DFT results

1. ZB GaAs, W at an interstitial site (W_i), net spin 3 μB at charge +3 and 2 μB at charge +2: r²SCAN (remark: one charge would lose its carrier to a band; such barriers missed their lab check, and real ones can be far lower) Marcus barrier height for electron trapping at the defect with charge +3 1.57 eV, classical barrier to hole trapping by the defect in charge state +2, from configuration-coordinate curves 0.15 eV, Marcus barrier for valence-band hole capture by the +2 charge state 0.15 eV
2. SnSSe (Se-Sn-S from the bottom) on PtSe2 bilayer midway between AbC AbC and AbC BcA stacking, sites lettered from the bottom, anions in capitals, strained to a common lattice: r2SCAN+rVV10 (remark: not checked against measurements) relative energy with respect to AbC AbC stacking 14.75 meV per unit cell, interlayer spacing d (between the facing atomic planes) 3.210 angstrom, electrostatic potential of the top vacuum region relative to the bottom one -211.8 mV
3. 4H-SiC(0001) surface with each topmost Si atom terminated by one OH group, band of the Si-O stretch of OH bonded to Si (the lower in wavenumber of 2 such; 10 modes per cell) at the reacting site before the step O-H* + HfCl4 → O-HfCl3* + HCl, 1.0 nm² cell: rev-vdW-DF2 (remark: an idealized termination) harmonic vibrational frequency (intensity-weighted average) 819 cm⁻¹
4. Si substituting for Mo at the coincidence interface of tetragonal MoSi2(110) with TiN(001), one antisite atom per 1.06 nm², matched at 6:12 surface cells, rotated by 1.7°, TiN strained by 2.7% and -3.8%: r²SCAN (remark: not checked against measurements; an idealized interface, with no sites tried inside the TiN) minimum segregation energy over all sites, relative to a substitutional site in bulk MoSi2 (negative if bound) -3.36 eV
5. the reaction C2H5* → CH3CH* + H* on Hf/N-terminated HfN(100): optB88-vdW//rev-vdW-DF2 (remark: not checked against measurements) reaction energy for separately adsorbed reactants and products 0.74 eV
6. monoclinic HfO2(001) slab supported on non-crystalline SiO2, O atom (bonded to 2 Si at 1.62 to 1.65 Å with an angle of 119°; 5.2 Å from the defect's centre; 1.2 Å into the amorphous SiO2 from the interface) at an O vacancy (charge -2; 2.5 Å into the monoclinic HfO2 from the interface) in a stack: HSE06 ΔSCF (remark: atoms' shifts narrowly missed their lab check; one small model of the interface; includes this model's interface dipole) O 1s XPS chemical shift from the mean line inside the monoclinic HfO2 layer of the defect-free stack 0.82 eV
7. the reaction H2* + F* → HF* + H* on Si-terminated HfSi(210) (axes b < c < a): RPBE//rev-vdW-DF2 (remark: not checked against measurements) reaction energy for separately adsorbed reactants and products 1.32 eV
8. pre-reaction complex of the gas-phase abstraction Al(N(CH3)2)3 + Cl → Al(CH3NCH2)(N(CH3)2)2 + HCl, doublet: ωB97X-D3(BJ) S − ΣS(free reactants) at 298 K, 1 bar -113.4 J/(mol K), r_Al–Cl (extra reactant–reactant bond) 2.14 angstrom, Mayer bond index of the additional Al–Cl bond joining the two reactants 1.09, Hirshfeld fragment charge (first reactant) 0.27 e, fragment spin population of reactant 1 1.00
9. diamond cubic Si, C–Sn complex (C_i–Sn_Si), net spin 1 μB at charge +1 and 0 μB at charge 0: r2SCAN + one-dimensional multiphonon theory with HSE06 coupling (remark: from an extrapolated curve; other routes probably dominate; such values missed their lab check badly, and real capture can be far faster) σn (direct multiphonon, 300 K, q = +1) 7.1e-22 cm², σp(T = 300 K) for direct multiphonon capture of a hole at a defect of charge 0 8.8e-15 cm²
10. monolayer WSe2, etch step O3(g) → O (on 1 Se) + O2 (near the surface, with no covalent bond to it) (O3 breaking its O-O bond), 1.51 nm² cell: transition-state theory on r2SCAN+rVV10 (remark: not checked against measurements; a spin crossing wasn't calculated) log10 of the rate per empty site in s⁻¹ for gas-phase reactant at 1 Torr crossing the barrier at 25 °C -3.9, log10 of the rate per empty site in s⁻¹ for gas-phase reactant at 1 Torr crossing the barrier at 250 °C -0.9, log10 of the rate per empty site in s⁻¹ for gas-phase reactant at 1 Torr crossing the barrier at 600 °C 0.9, log10 of the surface reaction rate constant in s⁻¹ at 25 °C, from the adsorbed state 1.6, log10 of the surface reaction rate constant in s⁻¹ at 250 °C, from the adsorbed state 6.5, log10 of the surface reaction rate constant in s⁻¹ at 600 °C, from the adsorbed state 9.1
11. CaF2 [Fm-3m], Ga migration by the interstitial mechanism, path: the lowest for long-range travel, charge +1: GGA-PBEsol (remark: a rival form or path lies close; not checked against measurements) lowest principal component of the activation elastic dipole tensor, transition state minus the orientation average of the ground state (positive if the crystal expands) 0.9 eV, second-largest eigenvalue of the migration dipole tensor P_sad − ⟨Pgs⟩, ground state averaged over its orientations, positive sign for dilation 7.3 eV, largest principal value of the saddle-point elastic dipole tensor relative to the orientationally averaged ground-state dipole tensor (positive for lattice expansion) 9.1 eV
12. (001)-oriented ferroelectric KNbO3 film (P4mm) sandwiched between short-circuited nickel-terminated NiAl(001) electrodes, 16 cation planes thick, ending in NbO2 below and KO above, CsCl-type NiAl strained to fit the film, abrupt single-domain model, polarized toward the top interface, planes counted from the interface that the polarization points away from: r2SCAN+rVV10 (remark: not checked against measurements) cation ⟨q_Bader⟩ in cation layer 1 2.58 e, cation ⟨q_Bader⟩ in cation layer 2 0.84 e, cation ⟨q_Bader⟩ in cation layer 3 2.84 e, cation ⟨q_Bader⟩ in cation layer 4 0.83 e, cation ⟨q_Bader⟩ in cation layer 5 2.85 e, cation ⟨q_Bader⟩ in cation layer 6 0.83 e
13. (111)-oriented bixbyite In2O3 with a bare surface, surface In atom (bonded to 5 O, and to O of the adsorbate; 1.0 Å below the adsorbate-free surface's top heavy atom; one of 2 alike) beside intact adsorbed acetylacetone (enol), coverage 0.56 per nm²: r2SCAN+rVV10 (remark: at best metastable, as a reacted form is lower) shortest In-O bond distance 2.12 angstrom, maximum bond distance r_max(In–O) 2.43 angstrom, d(In–O_ads) 2.18 angstrom
14. amorphous phase of In-Ga-Zn-O with 1:4:1 cation stoichiometry, O atom (bonded to 3 Ga; 3.44 Å from the defect) at interstitial H (charge -1; as H on metal; nearest metals Zn at 1.7 Å, Zn at 1.7 Å, Ga at 2.6 Å, Ga at 3.1 Å and In at 3.3 Å): r²SCAN (remark: not checked against measurements; a learned potential made the glass; usually not the lowest form at this charge; without the cell's charged background, about 0.2 eV higher per unit of positive charge; with the core hole its sign may differ) initial-state chemical shift of the O 1s binding energy from its mean in the defect-free film 0.55 eV, initial-state O 1s core-level binding energy shift relative to the same atom in the defect-free structure 0.06 eV
15. a-InGaO (In:Ga = 2:1), O atom (neighbours Ga at 1.91 Å (which has 4 O), Ga at 1.92 Å (4 O), In at 2.24 Å (6 O), In at 2.26 Å (6 O)), defect-free, quenched sample 1, 1 eV broadening, energy scale calibrated to ZnO's measured peak: r2SCAN with half a core hole (remark: not checked against measurements; a learned potential made the glass) O K-edge XAS peak cross-section (1st of 3 peaks) 1.19 Mb, σ_abs at O K-edge peak 2 of 3 1.12 Mb, O K-edge XAS peak height (absolute cross section, 3rd of 3 peaks) 0.47 Mb
16. gaseous Zr(SiH3)(NMe2)3, name: tris(dimethylamido)(silyl)zirconium: ωB97M-V//ωB97X-D3(BJ) E(cation, optimized) − E(cation, neutral geometry) -0.80 eV
17. uncharged 180° domain wall in the SnS-prototype SnGeTe2 monolayer with germanium and tellurium above and tin and tellurium below, started on a row with an upper metal, two walls per 6 cells: r2SCAN+rVV10 (remark: not checked against measurements; the wall may be at a saddle, and functionals differ widely) domain wall energy (negative if stripe domains are favored) 57.86 meV/Å, maximum polar displacement between domain walls normalized to the single-domain value 0.93
18. AlN(10-10) with 1 ML OH atop surface Al and 1 ML H atop surface N (one per site), band of the bend of NH bonded to three Al (mixed with the Mo-O stretch of O bonded to Mo; the highest in wavenumber of 3 such; one mode per cell) at the reacting site after the step O-H* + MoO2Cl2 → O-MoO2Cl* + HCl, 0.9 nm² cell: r2SCAN+rVV10 (remark: not checked against measurements; the product may have lower forms) IIR per cell (E ⊥ surface) 1.1 km/mol
19. substitutional carbon (C_O) near the interface in an amorphous Al2O3-on-InGaZn4O7 stack, both layers amorphous, 1.9 Å into the amorphous InGaZn4O7 from interface 1: HSE (remark: one site in one model; one charge is only metastable; the glass itself may hold the carrier; includes a wider rearrangement of the stack; an unsure charge correction; this method missed its lab check) (+6/+4) charge transition level above the a-InGaZn4O7 VBM 3.16 eV
20. GaP [F-43m], Ga-site In in the core of the 90° Ga-core Shockley partial, Burgers vector 1/6⟨112⟩, line along ⟨110⟩, glide plane (111), core structure: glide set, with the double-period reconstruction, one defect per 15.4 Å of line: HSE06 on r2SCAN geometries (remark: the same calculation in r2SCAN missed its lab check in Si) dislocation binding energy of the defect with charge 0, positive if attractive 0.30 eV
21. amorphous InGaZnO4 (cooled at 270 K/ps), O atom (neighbours Zn at 1.85 Å (which has 3 O), In at 2.03 Å (4 O), In at 2.22 Å (6 O); 3.19 Å from the defect) at an O vacancy (charge +2; the missing O was bonded to 2 In and 1 Zn; nearest metals Zn at 2.0 Å, In at 2.0 Å, In at 2.6 Å, Ga at 3.1 Å and Ga at 3.2 Å): LAK with a full core hole on r2SCAN geometries (remark: such values missed their lab check; a learned potential made the glass) E_onset(with defect) − E_onset(without defect) for the same atom's O K-edge absorption -0.14 eV, O K-edge NEXAFS centroid shift referenced to the same atom without the defect 0.38 eV
22. tetragonal rutile SnO2, Ga-on-Sn substitution (GaSn), net spin 1 μB at charge 0 and 0 μB at charge -1: r²SCAN (remark: from an extrapolated curve; such values missed their lab check) E_rel (q = 0, from the q = -1 geometry) 0.31 eV, Huang–Rhys S of the final charge state 0 after a vertical transition at the geometry of charge state -1 4.7
23. bare β-Si3N4(0001), F atom (in F2S; bonded to S; F-S 1.57 Å) of reacted SF6 (split into F2S (on N) and 4 × F (on Si)), coverage 0.67 per nm²: r2SCAN on r2SCAN+rVV10 geometries (remark: the surface is metastable, as it has a lower form; other products may be lower) ground-state Bader charge of F -0.69 e, QTAIM charge of F in the presence of the core hole, including the hole's charge 0.03 e, increase in the adsorbate's Bader electron population with the core hole (an overestimate of the charge transfer) 0.52
24. free-standing (011) slab of monoclinic (P21/c) Hf0.5Zr0.5O2 with 8 cation layers, Hf and Zr in alternate planes, with 1 NH3 taken up on each face per 38 Å² cell: one-shot HSE06 on r2SCAN+rVV10 orbitals and geometries (remark: this method missed its lab check; sensitive to the arrangement of H; the k-mesh can miss a band edge) ionization energy (IE) from the bulk VBM to the higher of the two faces' vacuum levels 6.89 eV, ionisation potential from the bulk valence band maximum at the lower-vacuum-level face 6.85 eV
25. bare Ru(0001), ordered monolayer of the amine C10H6F17N (R-NH2 → RNH2*, R = 1H,1H,2H,2H-perfluorodecyl), 2.65 molecules per nm², 1 per cell: r2SCAN+rVV10 on rev-vdW-DF2 geometries (remark: not checked against measurements) monolayer formation energy per molecule from the uncoated substrate and the vapor (negative values favorable) -2.21 eV, work function of the bare surface 5.18 eV
26. TiO2 in the rutile structure with Ti partially replaced by P and Li (3 and 1, respectively, in 16 formula units), lowest arrangement found, stress-free, space group P1, the ideal rutile cell's axes a ≤ b: GGA-PBEsol (remark: not checked against measurements; the rutile cell can't hold a distortion that may lower it) unit-cell dimension a 4.704 angstrom, b 4.736 angstrom, lattice parameter c 2.924 angstrom, unit-cell volume per formula unit (V/Z) 32.44 Å3, maximum lattice angle deviation from 90° 4.7 degrees
27. monoclinic ZrO2, Ca–C complex (CaZr–CO), charge -1, spin 1/2, on the O site with 3 Zr at a mean 2.09 Å, about C1 symmetry, nucleus: O with 1 C at 1.44 Å and 3 Zr at 2.22 to 2.25 Å, 1.44 Å from the atom with the most spin: HSE ¹⁷O Fermi contact term -10.0 MHz, anisotropic part b of the ¹⁷O hyperfine interaction (A∥ = a_iso + 2b) -12.2 MHz, oxygen-17 quadrupole coupling constant (QCC) -6.79 MHz, η_EFG 0.41, integrated spin magnetization in the atom's Voronoi volume 0.075 electrons, s contribution to the site's PAW-sphere spin magnetisation 0.001 electrons
28. a-GaZnO (Ga:Zn = 1:1), O atom (bonded to 2 Ga and 2 Zn; 2.99 Å from the defect) at interstitial H (charge +1; as a hydroxyl; nearest metals Zn at 2.2 Å, Zn at 2.5 Å, Ga at 2.7 Å, Zn at 2.7 Å and Ga at 2.8 Å): HSE06 on r2SCAN geometries (remark: such values missed their lab check; a learned potential made the glass; includes a lasting rearrangement of the glass; the sign means little, as η is near 1) ¹⁷O quadrupole coupling C_Q (eQV_zz/h) -3.06 MHz
29. the aqueous cleavage of the Si-Si bond of SiH2-Si on an edge of a ten-atom cage cut from silicon and capped with H, as on a (100) face (a cluster model of silicon) by water (helped by H3PO4), 3 further explicit waters, etchant at 1 mol/L, direct path with no adduct: ωB97M-V/SMD//B3LYP-D4 (remark: this method missed its lab check; the change with temperature is unreliable) overall free-energy barrier ΔG‡ (80 °C, largest climb from the reactants or any earlier minimum) 139.6 kJ mol⁻¹, log10 of the pseudo-first-order Eyring rate constant per bond in s⁻¹ at 80 °C and 1 mol/L etchant -7.8, overall free-energy barrier ΔG‡ (160 °C, largest climb from the reactants or any earlier minimum) 156.3 kJ mol⁻¹, log10 of the pseudo-first-order Eyring rate constant per bond in s⁻¹ at 160 °C and 1 mol/L etchant -5.9
30. F-substituted α-quartz SiO2(0001) (3.5 O nm⁻² removed from the clean siloxane surface, 2 F added per O removed), reaction O(surface) + 2 HF(g) → 2 F(surface) + H2O(g), 1.44 nm² cell: HSE06//r2SCAN+rVV10 (remark: not checked against measurements; a rebuilt layer, which a real surface needn't reach) ΔEr averaged over the coverage interval starting at 2.8 nm⁻² and ending at this coverage -1.23 eV
31. TiSi2O6 glass, reaction Ti-O + NH3 → Ti-NH2 + H-O of one molecule with one Ti-O bond, at one 1.82 Å bond picked for a low transition state, with the attacked Ti bonded to 4 O, and the leaving O to 2 Ti at an angle of 131° to the bond: rev-vdW-DF2 on r2SCAN+rVV10 geometries (remark: barely checked against measurements; a learned potential made the glass; other bonds change too; probably about 0.2 eV too low, to judge by coupled cluster on molecules; the search is unsure in glasses with a metal; a higher saddle may lie on the way) E(TS) − E(free molecule) − E(empty glass) 0.10 eV, activation energy relative to the molecule's lowest-energy state next to the bond 0.96 eV
32. slab model of the tetragonal ZrO2 (101) surface (P42/nmc, free-standing, 6 cation layers), indexed on a 3.6 × 3.6 × 5.2 Å cell, with 2 H2O taken up on each face, doped with 1 Sr for Zr and 1 O vacancy per 45 Å² cell, dopants in the outermost cation layer: r2SCAN+rVV10 (remark: not checked against measurements) average effective coordination number of Sr 6.8, average nearest-neighbor bond length of Sr 2.488 angstrom, average net Bader charge per Sr atom 1.64 e, smallest separation between strontium and a vacant oxygen site 1.88 angstrom, mean change of the bond vectors well away from the dopants 0.01 angstrom